Al3ScO6 in P-3m1 (-3% biaxial strain in the (0001) plane) was studied in DFT (PBEsol), where its elastic strain energy equals 26.85 meV per atom and its avg. in-plane stress (+ = tension) equals -15.31 GPa.